{"formula": "β-silicon nitride", "case": "C-on-Si substitution complexed with an O-on-N substitution (CSi–ON), charge 0, spin 1/2, on the N site with 3 Si at a mean 1.73 Å, about Cs symmetry, nucleus: N with 1 C at 1.44 Å and 2 Si at 1.77 Å, 1.44 Å from the atom with the most spin", "xc": "hybrid DFT (HSE06)", "isotropic ¹⁴N hyperfine coupling a [MHz]": -3.24, "axial ¹⁴N hyperfine coupling b (A∥ = a + 2b) [MHz]": 3.89, "net spin on the atom (in its Voronoi cell) [electrons]": 0.071, "net s spin on the atom (in its PAW sphere) [electrons]": -0.001, "net p spin on the atom (in its PAW sphere) [electrons]": 0.027}
{"formula": "molecular O2 at an interstitial site in a-In-Zn-O (In:Zn atomic ratio 1:2)", "case": "mean over sites beside voids", "xc": "HSE06 (relaxed in HSE06)", "remark": "a learned potential made the glass; not checked against measurements, and a related check on crystals missed", "transition level below conduction band (0/-2) [eV]": 0.57, "transition level below conduction band (0/-1) [eV]": 0.77, "transition level below conduction band (-1/-2) [eV]": 0.38}
{"formula": "clean Si0.75Ge0.25(001)-2×1", "case": "band of the antisymmetric Si-Cl stretch of Cl bonded to Si (one mode per cell) at the reacting site after the step SiH2Cl2(g) → SiHCl2* + H* (at the two atoms of one dimer (bare Si and bare Si)), 2.4 nm² cell", "xc": "r2SCAN+rVV10", "remark": "the product may have lower forms", "mean length of the stretching bonds [Å]": 2.053, "Cartesian force constant between the bond's two atoms (along the bond) [eV/Å²]": 14.6}
{"formula": "amorphous SiO2 surface with an OH density of 4.1 nm⁻²", "case": "reaction [C2H2N3]* + MoO2Cl2 → Cl* + [C2H2N3]MoO2Cl at a full inhibitor layer of 1,2,4-triazole (bound by triazole + OH* → C2H2N3* + H2O; 3.4 per nm²), less one molecule per cell,, 1.45 nm² supercell, gas pressure 10 Pa", "xc": "transition-state theory on rev-vdW-DF2//r2SCAN+rVV10", "remark": "not checked against measurements; one patch of a glass that a learned potential made; the slab has a lower form; with estimated vibrations", "log10 of the rate constant of the reaction from the adsorbed state in s⁻¹ (400 °C)": 4.3}
{"formula": "non-crystalline AlN", "case": "one He atom, in a ring of 4 Al and 4 N atoms at the bottleneck of a single cell, with a closest contact of 1.80 Å (He–Al), centered 1.69 Å from the nearest atom in the unperturbed amorphous structure", "xc": "rev-vdW-DF2 on r2SCAN+rVV10 geometries", "remark": "not checked against measurements; a learned potential made the glass; bonds of the glass change; counted from a lower form of the glass", "barrier to permeation (highest point of the easiest path through the glass, relative to the free gas) [eV]": 2.47, "barrier to diffusion (highest point of the easiest path through the glass, relative to the lowest site) [eV]": 1.88}
{"formula": "SnMe(NMe2)3 adsorbed on bare Cu(111)", "case": "associative (non-dissociative) adsorption at 0.67 nm⁻²", "xc": "rev-vdW-DF2", "remark": "at best metastable, as a reacted form is lower in r2SCAN+rVV10", "shortest bond from adsorbate Sn to surface Cu [Å]": 2.53}
{"formula": "the gas-phase dissociation HfCl2(NEtMe) → HfCl(NEtMe) + Cl", "xc": "r2SCAN-D4//ωB97X-D3(BJ)", "remark": "not checked against measurements; the spin-orbit correction may lower a closed shell slightly too much", "bond dissociation energy at 0 K [eV]": 5.44}
{"formula": "hydroxylated monoclinic ZrO2(-111), with 4.5 bridging OH per nm²", "case": "reaction O-H* + SiMe2(NMe2)2 → O-SiMe2(NMe2)* + HNMe2 (SiMe2(NMe2)2 = bis(dimethylamino)dimethylsilane), 1.33 nm² cell", "xc": "r2SCAN+rVV10", "H-N distance at the transition state (a bond that the reaction forms) [Å]": 1.05, "Si-O distance at the transition state (a bond that the reaction forms) [Å]": 2.52, "O-H distance at the transition state (a bond that the reaction breaks) [Å]": 1.67, "Si-N distance at the transition state (a bond that the reaction breaks) [Å]": 1.88, "lower bound on the transition state's imaginary frequency [cm-1]": 108, "zero-point correction to the transition-state energy (relative to the separated reactants) [eV]": 0.12}
{"formula": "delta-Al3Pd2", "xc": "PBEsol + Boltzmann transport", "remark": "the same calculation in r2SCAN missed its lab check", "phonon-limited resistivity at 295 K (along a) [μΩ cm]": 5.67, "phonon-limited resistivity at 295 K (along c) [μΩ cm]": 7.64, "phonon-limited resistivity at 295 K (averaged over directions) [μΩ cm]": 6.20}
{"formula": "amorphous InGaZnO4 (a-InGaZnO4)", "case": "O atom (neighbours Ga at 1.85 Å (which has 4 O), Ga at 1.86 Å (4 O), In at 2.13 Å (4 O); 2.95 Å from the defect) at an O vacancy (charge 0; the missing O was bonded to 3 In and 1 Ga; nearest metals In at 1.5 Å, In at 2.1 Å, Ga at 2.5 Å, In at 2.8 Å and Ga at 3.5 Å)", "xc": "DFT (r2SCAN)", "remark": "not checked against measurements; a learned potential made the glass; with the core hole its sign may differ", "initial-state O 1s binding-energy shift (relative to its element's mean in the defect-free film) [eV]": 0.28, "initial-state O 1s binding-energy shift (relative to the same atom without the defect) [eV]": 0.28}
{"formula": "non-crystalline In-Zn oxide of metal composition In:Zn = 2:1", "case": "O vacancy holding one H (charge 0; as H on metal; the missing O was bonded to 3 In; nearest metals In at 2.0 Å, In at 2.0 Å, In at 2.7 Å, In at 3.4 Å and In at 3.5 Å)", "xc": "HSE06 on r2SCAN geometries", "remark": "not checked against measurements; a learned potential made the glass; it may ionize in a larger cell; this form is never the stable one in HSE06", "standard deviation of the whole ESR pattern from In, Ga and H hyperfine splittings [mT]": 278.6, "standard deviation of the whole ESR pattern from In, Ga and H hyperfine splittings (without the nucleus that adds most) [mT]": 77.8, "participation ratio of the spin (as a share of a cell of about 170 atoms)": 0.046}
{"formula": "gallium(III) arsenide (GaAs)", "sg": "F-43m", "case": "antiphase boundary on (110), laterally displaced from the ideal geometry, in-plane biaxial strain ε = −2%, periodic faults 30 Å apart", "xc": "DFT (r2SCAN)", "remark": "not checked against measurements", "calculated band gap narrowing [eV]": 0.288, "valence band edge relative to the perfect crystal's [eV]": 0.127, "conduction band edge relative to the perfect crystal's [eV]": -0.161}
{"formula": "4-atom Al cluster on CH3-terminated Si(111), with one CH3 per top-layer Si atom", "case": "lowest-lying isomer found, unreacted with the support", "xc": "rev-vdW-DF2", "remark": "the same calculation in r2SCAN+rVV10 missed its lab check", "binding energy per atom against isolated adatoms (positive if bound) [eV]": 1.35, "energy to detach one atom as an isolated adatom [eV]": 1.99, "energy per atom relative to the bulk metal [eV]": 1.76, "binding energy per atom against free atoms (positive if bound) [eV]": 1.58, "energy to split into adsorbed clusters of 2 and 2 atoms [eV]": 2.49}
{"formula": "dissociative attachment of a free electron to IrO2(OH)2 (gas phase, products IrO(OH)2⁻ and O)", "xc": "ωB97M-V//ωB97X-D3(BJ)", "remark": "not checked against measurements; a ground state's spin is unsure", "thermochemical threshold energy at 0 K [eV]": 1.09}
{"formula": "isolated N⁰–Si⁰ atom pair", "case": "collision treated classically, repulsive wall only, lowest state found, as a function of relative translational energy", "xc": "scalar-relativistic PBE0", "remark": "not checked against measurements", "momentum-transfer cross section (at 100 eV) [Å²]": 1.96, "momentum-transfer cross section (at 300 eV) [Å²]": 0.979, "momentum-transfer cross section (at 1000 eV) [Å²]": 0.410}
{"formula": "In-Ga-Zn oxide (amorphous, 1:1:2 metal atomic ratio)", "case": "Zn atom (bonded to 4 O; 2.97 Å from the defect) at an O vacancy (charge 0; the missing O was bonded to 2 In and 2 Zn; nearest metals Zn at 1.7 Å, In at 1.7 Å, In at 2.3 Å, Zn at 3.0 Å and Ga at 3.5 Å)", "xc": "DFT (r2SCAN)", "remark": "such values missed their lab check; a learned potential made the glass; the structure isn't a minimum in HSE06", "quadrupole coupling C_Q of ⁶⁷Zn [MHz]": 36.6, "field-gradient asymmetry η": 0.18}